Crystal & Symmetry & Method & Bulk modulus [GPa] \\
\hline
Cs2AuCl & R3m & DFT (PBEsol) & 12 \\